1. amorphous In-Ga-Zn-O (In:Ga:Zn = 2:1:3), O atom (neighbours Zn at 2.05 Å (which has 5 O), Zn at 2.08 Å (4 O), In at 2.16 Å (5 O), In at 2.16 Å (5 O); 3.47 Å from the defect) at an O vacancy (charge +1; the missing O was bonded to 2 In and 2 Zn; nearest metals In at 1.8 Å, Zn at 1.8 Å, Zn at 2.4 Å, In at 2.4 Å and Zn at 3.7 Å): HSE06 on r2SCAN geometries (remark: a learned potential made the glass; it may ionize in a larger cell; this form is never the stable one in HSE06) s-channel spin population in the atom's projector augmented-wave sphere 0.005 electrons, on-site p spin magnetisation within the PAW radius 0.051 electrons
2. amorphous InGaZnO4 of low density (5.53 g/cm³), In atom (neighbours O at 2.10, 2.12, 2.18, 2.26 and 2.50 Å; nearest metal Ga at 2.99 Å; 1.72 Å from the defect) with the most spin in its sphere at an O vacancy (charge +1; the missing O was bonded to 3 In and 1 Ga; nearest metals In at 1.7 Å, Ga at 2.0 Å, In at 2.5 Å, In at 2.5 Å and Zn at 3.3 Å): r²SCAN (remark: a learned potential made the glass; this form is never the stable one in HSE06) s-channel spin population in the atom's projector augmented-wave sphere 0.059 electrons, on-site p spin magnetisation within the PAW radius 0.057 electrons, nd↑ − nd↓ in the atom's PAW sphere 0.013 electrons
3. a-In-Zn-O (cation ratio In:Zn = 1:2), H atom (neighbours Zn at 1.71 Å (which has 4 O), Zn at 1.85 Å (3 O), In at 1.96 Å (4 O); nearest O at 2.42 and 2.52 Å) at an O vacancy holding two H (charge +1; as two H on metals; the missing O was bonded to 1 In and 3 Zn; nearest metals Zn at 1.7 Å, In at 1.9 Å, Zn at 2.2 Å, Zn at 2.7 Å and In at 3.2 Å): LAK on r2SCAN geometries (remark: a learned potential made the glass; this form is never the stable one in HSE06) s-channel spin population in the atom's projector augmented-wave sphere 0.095 electrons
4. amorphous In-Ga-Zn-O (In:Ga:Zn = 1:3:6), O atom (neighbours Ga at 1.89 Å (which has 4 O), Zn at 1.96 Å (4 O), Zn at 2.00 Å (4 O), Zn at 2.14 Å (4 O); 2.67 Å from the defect) at an O vacancy (charge +1; the missing O was bonded to 4 Zn; nearest metals Zn at 1.9 Å, Zn at 2.0 Å, Zn at 2.3 Å, Zn at 2.5 Å and Zn at 2.6 Å): r²SCAN (remark: a learned potential made the glass; it may ionize in a larger cell; this form is never the stable one in HSE06) s-channel spin population in the atom's projector augmented-wave sphere 0.006 electrons, on-site p spin magnetisation within the PAW radius 0.027 electrons
5. amorphous In-Ga oxide (In:Ga = 1:1), Ga atom (neighbours O at 1.82, 1.85, 1.86 and 1.87 Å; nearest metal Ga at 3.05 Å; 4.58 Å from the defect) at an O vacancy (charge +1; the missing O was bonded to 3 Ga; nearest metals Ga at 1.8 Å, Ga at 2.0 Å, Ga at 2.5 Å, In at 3.4 Å and Ga at 3.9 Å): LAK on r2SCAN geometries (remark: a learned potential made the glass; it may ionize in a larger cell; this form is never the stable one in HSE06) s-channel spin population in the atom's projector augmented-wave sphere 0.006 electrons, on-site p spin magnetisation within the PAW radius 0.005 electrons, nd↑ − nd↓ in the atom's PAW sphere 0.001 electrons
6. amorphous In-Ga-Zn-O (In:Ga:Zn = 1:3:2), Zn atom (neighbours O at 1.90, 1.94, 2.02 and 2.15 Å; nearest metal Zn at 2.78 Å; 1.58 Å from the defect) at an O vacancy (charge +1; the missing O was bonded to 2 Ga and 2 Zn; nearest metals Zn at 1.6 Å, Ga at 1.8 Å, Ga at 2.3 Å, Zn at 2.4 Å and Ga at 3.4 Å): HSE06 on r2SCAN geometries (remark: a learned potential made the glass; this form is never the stable one in HSE06) s-channel spin population in the atom's projector augmented-wave sphere 0.013 electrons, on-site p spin magnetisation within the PAW radius 0.018 electrons, nd↑ − nd↓ in the atom's PAW sphere 0.013 electrons
7. a-Ga-Zn-O (cation ratio Ga:Zn = 5:1), O atom (neighbours Ga at 1.86 Å (which has 4 O), Ga at 1.90 Å (4 O), Ga at 2.08 Å (5 O); 1.71 Å from the defect) at an O vacancy (charge +1; the missing O was bonded to 2 Ga and 1 Zn; nearest metals Ga at 1.7 Å, Ga at 2.5 Å, Zn at 2.8 Å, Ga at 3.4 Å and Ga at 3.6 Å): r²SCAN (remark: a learned potential made the glass; it may ionize in a larger cell; this form is never the stable one in HSE06) s-channel spin population in the atom's projector augmented-wave sphere 0.014 electrons, on-site p spin magnetisation within the PAW radius 0.041 electrons
8. amorphous In-Ga oxide (In:Ga = 1:2), O atom (neighbours Ga at 1.89 Å (which has 4 O), Ga at 1.95 Å (4 O), Ga at 2.11 Å (4 O), In at 2.38 Å (6 O); 2.81 Å from the defect) at an O vacancy (charge +1; the missing O was bonded to 2 In and 1 Ga; nearest metals Ga at 1.9 Å, In at 2.7 Å, Ga at 3.0 Å, Ga at 3.2 Å and In at 3.2 Å): r²SCAN (remark: a learned potential made the glass; it may ionize in a larger cell; this form is never the stable one in HSE06) s-channel spin population in the atom's projector augmented-wave sphere 0.009 electrons, on-site p spin magnetisation within the PAW radius 0.054 electrons
9. a-In-Zn-O (cation ratio In:Zn = 1:3), O atom (neighbours Zn at 1.93 Å (which has 4 O), Zn at 2.02 Å (4 O), Zn at 2.04 Å (4 O), Zn at 2.20 Å (4 O); H at 2.30 Å; 2.3 Å from the defect) with the most spin in its sphere at an O vacancy holding two H (charge +1; as two H on metals; the missing O was bonded to 4 Zn; nearest metals Zn at 1.7 Å, Zn at 2.0 Å, Zn at 2.5 Å, Zn at 3.2 Å and Zn at 3.5 Å): HSE06 on r2SCAN geometries (remark: a learned potential made the glass; the structure isn't a minimum in HSE06; this form is never the stable one in HSE06) s-channel spin population in the atom's projector augmented-wave sphere 0.006 electrons, on-site p spin magnetisation within the PAW radius 0.254 electrons
10. amorphous In-Ga-Zn-O (In:Ga:Zn = 1:4:1), Ga atom (neighbours O at 1.83, 1.85, 1.88 and 1.89 Å; nearest metal Ga at 3.02 Å; 4.37 Å from the defect) at an O vacancy holding one H (charge 0; as H on metal; the missing O was bonded to 2 Ga and 1 Zn; nearest metals Ga at 1.8 Å, Ga at 2.0 Å, Zn at 2.1 Å, Ga at 2.9 Å and Ga at 3.6 Å): HSE06 on r2SCAN geometries (remark: a learned potential made the glass; it may ionize in a larger cell; this form is never the stable one in HSE06) s-channel spin population in the atom's projector augmented-wave sphere 0.011 electrons, on-site p spin magnetisation within the PAW radius 0.006 electrons, nd↑ − nd↓ in the atom's PAW sphere 0.001 electrons
11. amorphous In-Ga-Zn-O (In:Ga:Zn = 5:1:6), H atom (neighbours Zn at 1.78 Å (which has 4 O), Zn at 1.80 Å (4 O), In at 2.09 Å (4 O); nearest O at 2.27 and 2.37 Å) with the most spin in its sphere at interstitial H (charge 0; as H on metal; nearest metals Zn at 1.8 Å, Zn at 1.8 Å, In at 2.1 Å, Zn at 2.9 Å and In at 3.5 Å): HSE06 on r2SCAN geometries (remark: a learned potential made the glass; the structure isn't a minimum in HSE06; this form is never the stable one in HSE06) s-channel spin population in the atom's projector augmented-wave sphere 0.173 electrons
12. amorphous In-Ga-Zn-O (In:Ga:Zn = 2:1:1), In atom (neighbours O at 2.07, 2.09, 2.20, 2.23, 2.26 and 2.30 Å; nearest metal In at 3.17 Å; 2.73 Å from the defect) at interstitial H (charge 0; as H on metal; nearest metals Zn at 1.7 Å, In at 2.5 Å, Ga at 2.6 Å, In at 2.7 Å and In at 2.7 Å): LAK on r2SCAN geometries (remark: a learned potential made the glass; this form is never the stable one in HSE06) s-channel spin population in the atom's projector augmented-wave sphere -0.002 electrons, on-site p spin magnetisation within the PAW radius -0.003 electrons, nd↑ − nd↓ in the atom's PAW sphere -0.001 electrons
13. a-Ga-Zn-O (cation ratio Ga:Zn = 1:5), O atom (neighbours Ga at 1.84 Å (which has 3 O), Ga at 1.93 Å (5 O), Zn at 2.10 Å (4 O), Zn at 2.17 Å (4 O); 2.33 Å from the defect) at an O vacancy (charge +1; the missing O was bonded to 1 Ga and 3 Zn; nearest metals Ga at 1.7 Å, Zn at 1.9 Å, Zn at 2.5 Å, Zn at 2.7 Å and Ga at 3.2 Å): LAK on r2SCAN geometries (remark: a learned potential made the glass; this form is never the stable one in HSE06) s-channel spin population in the atom's projector augmented-wave sphere 0.007 electrons, on-site p spin magnetisation within the PAW radius 0.069 electrons
14. Ga2O3 (amorphous), Ga atom (neighbours O at 1.91, 1.91, 1.93, 1.94 and 2.21 Å; nearest metal Ga at 2.96 Å; 3.76 Å from the defect) at an O vacancy (charge +1; the missing O was bonded to 3 Ga; nearest metals Ga at 1.6 Å, Ga at 1.9 Å, Ga at 2.3 Å, Ga at 3.0 Å and Ga at 3.7 Å): r²SCAN (remark: a learned potential made the glass; this form is never the stable one in HSE06) s-channel spin population in the atom's projector augmented-wave sphere 0.003 electrons, on-site p spin magnetisation within the PAW radius 0.003 electrons, nd↑ − nd↓ in the atom's PAW sphere 0.001 electrons
15. a-Ga-Zn-O (cation ratio Ga:Zn = 1:1), O atom (neighbours Ga at 1.85 Å (which has 4 O), Ga at 1.87 Å (3 O), Ga at 2.00 Å (5 O); 2.74 Å from the defect) at an O vacancy (charge +1; the missing O was bonded to 3 Ga; nearest metals Ga at 1.6 Å, Ga at 1.9 Å, Ga at 2.7 Å, Zn at 3.2 Å and Zn at 3.2 Å): LAK on r2SCAN geometries (remark: a learned potential made the glass; this form is never the stable one in HSE06) s-channel spin population in the atom's projector augmented-wave sphere 0.007 electrons, on-site p spin magnetisation within the PAW radius 0.083 electrons
16. amorphous In-Ga-Zn-O (In:Ga:Zn = 2:1:2), In atom (neighbours O at 2.12, 2.16, 2.18, 2.19, 2.20 and 2.24 Å; nearest metal In at 3.14 Å; 5.31 Å from the defect) at an O vacancy (charge +1; the missing O was bonded to 1 In and 3 Zn; nearest metals In at 2.2 Å, Zn at 2.2 Å, Zn at 2.3 Å, Zn at 2.5 Å and Zn at 3.7 Å): LAK on r2SCAN geometries (remark: a learned potential made the glass; it may ionize in a larger cell; this form is never the stable one in HSE06) s-channel spin population in the atom's projector augmented-wave sphere 0.003 electrons, on-site p spin magnetisation within the PAW radius 0.000 electrons, nd↑ − nd↓ in the atom's PAW sphere 0.000 electrons